Simulation summary

bare amorphous HfO2 substrate, inhibitor layer of butanethiol (bound by BuSH → C4H9S* + H*), 1.19 nm² periodic slab model by rev-vdW-DF2//r2SCAN+rVV10 (remark: r2SCAN+rVV10 missed its lab check on layers' densities and losses; one more molecule would fit; one patch of a glass that a learned potential made) -> differential adsorption reaction energy per molecule, 0 → 0.8 molecules/nm² (negative = exothermic) -1.95 eV, differential adsorption reaction energy per molecule, 0.8 → 1.7 molecules/nm² (negative = exothermic) -1.49 eV
hcp ruthenium (10-11) surface beneath a thin melt-quenched layer of TiN, coverage 44 atoms/nm², average of 2 configurations, top two substrate layers 0.34 Å apart as cut, 105 Å² surface cell by LAK + Boltzmann transport (remark: the same calculation in r2SCAN missed its lab check; a learned potential made the layer; so thin a layer can crystallize, which makes the result depend on the cell) -> non-specularity 1 − p of electron scattering (0 if specular) 0.859, dρ/d(1/t) per surface in the thick-film limit, averaged over transport directions 7.73 μΩ cm nm, surface-scattering contribution to the resistivity–thickness product per surface, thick-film limit, current along [1-210] 7.62 μΩ cm nm, surface-scattering contribution to the resistivity–thickness product per surface, thick-film limit, current along [10-1-2] 7.83 μΩ cm nm
removal of one fluorine atom from an isolated ReF6 molecule to leave ReF5 by PBE0-D3(BJ)//ωB97X-D3(BJ) (remark: not checked against measurements) -> 0 K bond dissociation energy 3.91 eV
gaseous SeCl(NiPr2) by PBE0-D3(BJ) -> Se-Cl bond distance, center to ligand 2.248 Å, Se-N bond distance, center to ligand 1.762 Å, partial charge on the central Se from IAO population analysis 0.41 e, Bader charge of the central Se atom 0.70 e
oxygen interstitial in melt-quenched amorphous InGaZnO4 (3 K/ps), at a site where it rests at charge 0 as a peroxide ion, with O bonded to Ga at 1.93 Å, Ga at 1.94 Å, and O bonded to In at 2.25 Å, Zn at 2.38 Å, Fermi level at the conduction band minimum, against ½O2 by DD-PBE0 (remark: a learned potential made the glass; not checked against measurements, and a related check on crystals missed; a single hole may be bound too weakly; one site in one model) -> defect formation energy, q = -1 0.10 eV
In-Ga-Zn oxide (amorphous, 2:3:1 metal atomic ratio), O atom (bonded to 2 Ga and 1 Zn; to 2 Ga and 2 Zn without the defect; 2.46 Å from the defect) at an O vacancy holding one H (charge +1; as H on metal; the missing O was bonded to 1 In, 2 Ga and 1 Zn; nearest metals Ga at 2.0 Å, Ga at 2.2 Å, Zn at 2.2 Å, In at 2.6 Å and Ga at 2.9 Å) by LAK on r2SCAN geometries (remark: such values missed their lab check; a learned potential made the glass; includes a lasting rearrangement of the glass) -> NQCC C_Q for ¹⁷O 5.89 MHz
initially bare TiN(111), ending in Ti, after replacing 6.5 N per nm² by 3 Cl each, reaction N(surface) + 3 HCl(g) → 3 Cl(surface) + NH3(g), 0.93 nm² cell by RPBE//r2SCAN+rVV10 (remark: not checked against measurements; a rebuilt layer, which a real surface needn't reach; its electronic state is in doubt; r2SCAN+rVV10's magnetism here may be an artefact; the slab may be too thin) -> mean ΔE_rxn from zero up to this coverage -1.79 eV, mean energy change of the reaction on going from 3.2 nm⁻² to this coverage 0.88 eV
gaseous RhCl3 by ωB97M-V//ωB97X-D3(BJ) (remark: a ground state's spin is unsure) -> lowest-energy spin multiplicity 1
interstitial O at the Σ11 (113)[1-10] symmetric tilt grain boundary in L12 Al3Sc, solute concentration at the boundary of 1 atom/1.11 nm² by DFT (r2SCAN) (remark: not checked against measurements) -> Δ(2γ_int) per solute atom in the Rice-Wang model, solute at its most stable site on either fracture surface (negative = embrittling) -0.36 eV, W_sep(segregated) − W_sep(clean), solute at the lowest-energy site on either fracture surface -0.05 J m⁻², solute segregation energy to the free surface of Al3Sc, interstitial bulk reference, most favourable site on either fracture surface (negative favours segregation) -1.49 eV
Pca2_1 ZrO2:(Al,Ge) with 6.25% Al and 3.12% Ge on the cation sublattice and 1.56% charge-compensating V_O on the O sublattice, zero external stress, single Zr29Al2GeO63 SQS cell, lowest-lying free (unconstrained) switching path found, 32-f.u. cell by r2SCAN+rVV10 (remark: the polar phase is strongly distorted) -> V‡ per cation site 33.24 Å^3, theoretical bandgap energy (at the transition state) 3.68 eV
a-In-Ga-O (cation ratio In:Ga = 3:1), In atom (bonded to 5 O; to 4 O without the defect; 2.92 Å from the defect) at interstitial H (charge -1; as a hydroxyl; nearest metals In at 2.6 Å, In at 2.8 Å, In at 2.8 Å, In at 2.9 Å and Ga at 3.0 Å) by HSE06 on r2SCAN geometries (remark: such values missed their lab check, which had only other elements; a learned potential made the glass; the structure isn't a minimum in HSE06; it may ionize in a larger cell; metals trap two of the electrons, and in HSE06 such forms are almost never as stable as charge +1; includes a lasting rearrangement of the glass) -> QCC C_Q for In-115 -407 MHz
*CH3NHCH → *CH3NHC + *H over Rh(111) by rev-vdW-DF2 (remark: this method missed its lab check) -> Ea from the adsorbed reactant 0.50 eV
hydroxylated monoclinic ZrO2(-111), with 4.5 bridging OH per nm², reaction O-H* + Hf(NEtMe)4 → O-Hf(NEtMe)3* + HNEtMe (Hf(NEtMe)4 = tetrakis(ethylmethylamido)hafnium), 1.33 nm² cell by r2SCAN+rVV10 (remark: this method missed its lab check on barriers) -> transition-state energy referenced to the reactants at infinite separation -2.05 eV
SiO2 (amorphous, surface OH: 4.1 nm⁻²), band of the C-C stretch of CH3 bonded to C (mixed with the wag of CH2 bonded to C and Si; one mode per cell) at the reacting site after the step O-H* + Si(nPr)(OMe)3 → O-Si(nPr)(OMe)2* + MeOH, slab model with a cell area of 1.5 nm² by r2SCAN+rVV10 (remark: not checked against measurements; one small patch, and a learned potential made the glass; the product may have lower forms) -> infrared band strength per cell for out-of-plane polarisation 0.3 km/mol
α-Al2O3 [R-3c, #167], Y_Al defect, with 1 × 10²⁰ cm⁻³ of charge-neutral defects by HSE06 (partly with r2SCAN force constants) + T-matrix and Boltzmann transport (remark: the same calculation in r2SCAN missed its lab check) -> phonon thermal conductivity normal to the c-axis at 300 K 26.9 W/m-K, κph(300 K) along c 27.1 W/m-K
perovskite (SrTiO3)_4 cell with 1 O missing and Ga occupying 2 of the Ti positions, lowest arrangement found, stress-free, space group Amm2, pseudocubic axes a ≤ b ≤ c by PBEsol on r2SCAN+rVV10 geometries (remark: not checked against measurements) -> a-axis Born effective charge averaged over the Sr atoms 2.47 e, average Born dynamical charge of Sr along b 2.45 e, average Born effective charge of Sr along the c axis 2.61 e, a-axis Born effective charge averaged over the Ga atoms 4.11 e, average Born dynamical charge of Ga along b 3.31 e, average Born effective charge of Ga along the c axis 3.50 e
aqueous-phase Ge-O bond scission by HCl in the SiGe oxide model cluster Ge(OH)2F-OSiH3, extra explicit H2O: 3, etchant: 1 mol/L, preassociated, mechanism: associative by ωB97M-V/C-PCM//B3LYP-D4 (remark: this method missed its lab check) -> Gibbs free energy of association of the separated reactants into the reactant complex at 25 °C 24.7 kJ mol⁻¹, free energy of the Ge–Cl bond-forming transition state TS1 relative to the isolated reactants at 25 °C 21.6 kJ mol⁻¹, Gibbs free energy of the first intermediate (adduct) relative to the separated reactants at 25 °C 6.1 kJ mol⁻¹, G_rel of intermediate 2 (adduct, 25 °C, reference: reactants at infinite separation) 11.9 kJ mol⁻¹, G_rel of the 3rd TS (Ge-O bond-breaking step, T = 25 °C, zero at isolated reactants) 23.4 kJ mol⁻¹, free energy of the product complex with respect to the isolated reactants at 25 °C 16.3 kJ mol⁻¹
H-covered GaN(0001)-2×2 with N adatoms, neutral O atom on N's site, 1.05 nm² cell by RPBE//r2SCAN+rVV10 (remark: r2SCAN+rVV10 missed its lab check; includes a rearrangement of the surface; the polar slab has an unscreened field) -> segregation energy from the sixth atomic layer to an adatom's place (negative if favourable) -0.28 eV
loss of H⁺ and 2 H2O from [VOF2(OH)(H2O)2] to form [VO2F2]⁻ in water by PBE0-D3(BJ)/SMD//B3LYP-D4 with no outer waters and a literature proton hydration energy (remark: the same calculation in ωB97M-V/SMD missed its lab check; the method's mean absolute error on like measurements is 4.1 log units) -> dissociation constant (pKa, 25 °C) -5.4
Al(N(CH3)2)Cp* → Al(N(CH3)2)* + Cp* on Al/Ni-terminated NiAl(110) (* = adsorbed) by optB88-vdW//rev-vdW-DF2 (remark: this method puts whole depositions too far uphill) -> surface reaction energy ΔE, each adsorbate in its own cell 0.78 eV
antipolar orthorhombic (Pbca) HfO2 doped with 18.8 cat.% Sn, stress-free, Hf26Sn6O64 SQS supercell, one configuration by HSE06 on r2SCAN+rVV10 geometries (remark: not checked against measurements) -> theoretical bandgap energy (counting any defect levels) 5.14 eV
In-Ga-Zn oxide (amorphous, 5:1:3 metal atomic ratio), O atom (neighbours Zn at 2.07 Å (which has 4 O), In at 2.09 Å (6 O), In at 2.11 Å (6 O), In at 2.20 Å (5 O); 2.5 Å from the defect) at interstitial H (charge -1; as H on metal; nearest metals Zn at 1.7 Å, In at 2.0 Å, In at 3.0 Å, Zn at 3.1 Å and In at 3.5 Å) by LAK ΔSCF on r2SCAN geometries (remark: not checked against measurements; a learned potential made the glass; usually not the lowest form at this charge; without the cell's charged background, about 0.2 eV higher per unit of positive charge) -> O 1s core-level shift (CLS) from the mean O binding energy in the pristine film -0.70 eV
wet-etch reaction in which aqueous F⁻ breaks the Si-Si bond of silicon modeled as a SiH2(OH)-SiH2SiH3 cluster, 3 extra explicit H2O, [etchant] = 1 M, associative pathway by ωB97M-V/SMD//B3LYP-D4 (remark: this method missed its lab check; the change with temperature is unreliable) -> Gibbs free energy barrier at 80 °C (largest rise from the reactants or any preceding minimum) 56.3 kJ mol⁻¹, log₁₀(k_TST/s⁻¹) per bond (80 °C, [etchant] = 1 M) 4.5
one Mn atom on free-standing graphene with a divacancy whose 4 rim atoms are replaced by O by HSE06+rVV10 on r2SCAN+rVV10 geometries (remark: the same calculation in r2SCAN+rVV10 missed its lab check) -> binding strength at the deepest site, measured from the isolated atom (positive if bound) 0.60 eV, saddle-point energy for permeation relative to the free atom 0.95 eV, ΔE_min (ref. adatom on pristine sheet) -0.57 eV, ΔETS for passing through the sheet (ref. adatom on pristine sheet) 0.98 eV
gaseous Ag(NH3), name: amminesilver by ωB97X-D3(BJ) -> net atomic charge of silver in the Hirshfeld scheme -0.13 e, sum of Hirshfeld atomic charges over the NH3 ligand 0.13 e, Hirshfeld spin density on Ag 0.92, Hirshfeld ρ_spin(NH3) 0.08
the reactant complex of the gas-phase protolysis IrF6 + N2H4 → Ir(NH2NH)F5 + HF, quartet by PBE0-D3(BJ)//ωB97X-D3(BJ) (remark: not checked against measurements; strong spin-orbit coupling is left out) -> H_rel (298 K, separated reactants as zero) -202.4 kJ mol⁻¹
wurtzite AlN, O_N–V_Al, charge +1, spin 3/2, about Cs symmetry, nucleus: N with 3 Al at 1.88 to 1.90 Å, with the most spin, mean of 3 alike by DD-PBE0 on HSE06 geometries (remark: a state with opposed spins is lower; the ground state is unsure) -> isotropic part of the nitrogen-14 hyperfine tensor 8.46 MHz, axial part b of the ¹⁴N hyperfine interaction (A∥ = a_iso + 2b) 12.6 MHz, quadrupolar coupling constant CQ for nitrogen-14 5.74 MHz, net spin within the atom's Voronoi cell 0.853 electrons
CdS [P63mc, #186], substitutional Zn solute on the Cd site at the (0001) deformation fault (I2), defect charge of 0 by DFT (r2SCAN) (remark: not checked against measurements) -> E_seg at the site nearest the fault plane, negative for binding -0.002 eV, minimum segregation energy among sites near the fault, negative if attractive -0.005 eV, Δγ per 1% of sites (dilute random solution estimate) -0.3 mJ/m²
IrTaSi [Pnma, #62], r2SCAN-relaxed structure, b < a < c by hybrid DFT (HSE06) -> mean Fermi velocity vF 4.28 ×10⁵ m/s
second intermediate in the aqueous cleavage of the Si-N bond of Si(OSiH3)2(NH2)-NHSiH3 (a cluster model of silicon oxynitride) by H3PO4, 3 further explicit waters, etchant at 1 mol/L, associative path; at this point: adduct by B3LYP-D4/C-PCM -> Si–N(leaving group) distance 1.957 Å
(benzene)(1,3-cyclohexadiene)ruthenium adsorbed on Si(100)-(2×1), with one H on each dimer atom, coverage 0.85 per nm², intact by r2SCAN+rVV10 (remark: not checked against measurements) -> adsorption energy (negative if bound) -0.58 eV
second transition state in the aqueous cleavage of the Si-N bond of Si(NHSiH3)3-NH2 (a cluster model of silicon nitride) by water, 3 further explicit waters, in pure water, associative path; at this point: Si-N breaks by ωB97M-V/SMD//B3LYP-D4 -> Si–N(leaving group) Wiberg bond index 0.19, q_IAO(central Si) 1.74 e, charge of the departing N atom in the intrinsic atomic orbital basis -0.81 e